DFT results

When Au2SiS3 [Cc] is calculated with PBEsol+D3(BJ), the electron effective mass m* is 0.39 m_0. We ran r2SCAN+D4 on rhombohedral In2Al3As3P2 [R3m] and found that its low-frequency dielectric constant is 11.0.